compound  symmetry  system  theory  remark  result  measured
InSn3Bi  P21/m  -  HSE06 hybrid DFT  -  density of states within about 0.2 eV of the Fermi energy 0.464 states/eV per atom  -
Ta2PdAl3  P63/mmc  (10-10) face, 8.9 Å thick film  GGA-PBEsol  -  vacuum work function 4.2 eV  -
Ti4Pt4GeSi3  R3m  neutral point defect V(Ti) (site 4 of 4), relative to the pure elements, supercell of 36 atoms  HSE06 hybrid DFT  doubtful: it includes the strain energy of another functional's geometry  defect formation enthalpy ΔHf 5.3 eV  -
double perovskite MgLa2GeO6  -  point defect Mo(Mg), sublattice concentration 1/4  HSE06 hybrid DFT  -  lattice constant a 5.575 Å; lattice constant c 13.19 Å; mean dopant-site bond length (CN = 6) 2.142 Å; relative change in volume per atom 1.411 %  -
La2Ir  P-3m1  (10-10) face, 7.3 Å thick film  r2SCAN meta-GGA  -  theoretical Eg 0.0 eV  -
Fe14ZnGe  Cmmm  neutral Fe vacancy (site 6 of 6), 32-atom cell, from the pure elements  GGA-PBEsol  -  defect formation enthalpy ΔHf 1.8 eV  -
titanium monosilicide  Cmmm  neutral point defect V(Ti), 32-atom host supercell  r2SCAN meta-GGA  -  density of states within about 0.4 eV of the Fermi energy 0.578 states/eV per atom  -
Zn6SSe2Te3  Cm  point defect Sb(Se) (site 2 of 2), sublattice concentration 1/4  HSE06 hybrid DFT  doubtful: the cell isn't fully relaxed  theoretical largest Eg near the Fermi energy 0.493 eV; theoretical highest occupied to lowest unoccupied eigenvalue gap 0.000 eV; net spin magnetisation per cell 0.500 μ_B; largest local magnetic moment (spin contribution) 0.145 μ_B  -
β-cristobalite silicon(IV) oxide  I-42d  -  HISS  -  theoretical largest Eg near the Fermi energy 8.539 eV; theoretical highest occupied to lowest unoccupied eigenvalue gap 8.539 eV  SiO2 (amorphous, fused silica): band gap 9.0 eV (298 K)
BaSbAsP  C2  -  HSE06 hybrid DFT  doubtful: it includes the strain energy of another functional's geometry  mixing energy relative to BaSbAs2 and BaSbP2 in the C2/m structure 9.772 meV/atom  -
ZrSnS4  C2/m  nanosheet, thickness of 2 layers  r2SCAN+rVV10  -  harmonic average of the effective mass of holes over crystal directions 0.379 m0  -
Ti8Si2C3N3  P-3m1  point defect Zr(Ti) (next to 6 N), with 4.17% zirconium  GGA-PBEsol  -  density of states within about 0.4 eV of the Fermi energy 0.316 states/eV per atom  -
Cs2TeCl4I2  I4/mmm  (101) face, 18.8 Å thick film  r2SCAN meta-GGA  -  γ_surf 0.1 J m-2  -
Ba2LuBiO6  C2/m  neutral O vacancy (4-fold site), 30-atom cell, from the pure elements  optPBE-vdW  doubtful: it includes the strain energy of another functional's geometry  defect formation enthalpy ΔHf 2.8 eV  -
CsTl2NbTe4  I-42m  (100) face, 12.3 Å thick film  HISS  -  theoretical Eg 2.0 eV  -
Ti2Se3  P21/m  neutral point defect V(Se) (3-fold site), 30-atom host supercell  HISS  doubtful: the average over energy may be far from the value at the Fermi level itself, and can even change the other way  density of states within about 0.4 eV of the Fermi energy 0.208 states/eV per atom  -
Fe2PtAl3  P4/mmm  (101) face, 11.0 Å thick film  SOGGA  -  net magnetization 0.3 Bohr magnetons per atom  -
Rh5PtAl6  C2/m  Cd substituting for Al (next to 6 Al, 2 Pt and 6 Rh), 1 in 18  optB88-vdW  doubtful: it includes the strain energy of another functional's geometry  substitution energy 2.0 eV  -
Sr2MnPt3Si4  P-4m2  point defect Ga(Si) (site 3 of 3), with 25% gallium  AM05  -  density of states within about 0.4 eV of the Fermi energy 0.544 states/eV per atom; spin polarization near EF -9.50 %; net spin magnetisation per cell 2.653 μ_B; largest local magnetic moment (spin contribution) 3.042 μ_B  -
V2Pd5  C2/c  (001) surface, 3.5 Å film  GGA-PBEsol  -  γ_surf 2.2 J m-2  -
MgRu4FeGa2  P4/mmm  point defect Al(Ga) (14-fold site), sublattice concentration 1/8  PBEsol+DMFT  not the ground state  max. long-lived d moment (PM state) 2.342 μ_B; largest equal-time local magnetic moment of any d shell 2.646 μ_B  -
RbBr2Cl  P-1  point defect I(Cl), sublattice concentration 1/6  AM05  doubtful: it includes the strain energy of another functional's geometry  substitution energy 0.5 eV  -
Ba3PtO4  I4/mmm  neutral point defect V(Pt), 32-atom host supercell  HSEsol  -  theoretical largest Eg near the Fermi energy 2.054 eV; theoretical highest occupied to lowest unoccupied eigenvalue gap 0.602 eV; net spin magnetisation per cell 0.000 μ_B; largest local magnetic moment (spin contribution) 0.529 μ_B  -
Hf3RuZn2  -  (110) film, about 9 Å thick, with Mn for the outermost Ru  GGA-PBEsol  -  density of states within about 0.2 eV of the Fermi energy 0.843 states/eV per atom  -